Computed values

amorphous In-Ga-Zn-O (In:Ga:Zn = 1:2:1), O atom (bonded to 2 Ga and 1 Zn; 2.80 Å from the defect) at an O vacancy holding two H (charge +2; as one H on metal and a hydroxyl; the missing O was bonded to 2 In, 1 Ga and 1 Zn; nearest metals Zn at 2.0 Å, In at 2.2 Å, In at 2.3 Å, Ga at 2.5 Å and In at 3.4 Å) by DFT-r2SCAN (remark: such values missed their lab check; a learned potential made the glass) → NQCC C_Q for ¹⁷O 6.45 MHz, ηQ 0.39
phosphorus substituting for silicon with added hydrogen close to the interface of SiO2 with the (0001) and (000-1) faces of 4H-SiC, 0.8 Å deep in 4H-SiC, interface 1, Si-face (0001) 4H-SiC/SiO2 by TASK (remark: one site in one model; shallow levels aren't counted; its depth differs with its charge) → favoured charge state with the Fermi energy at the 4H-SiC VBM 2 e, stable charge state at the CBM of 4H-SiC 0.00 e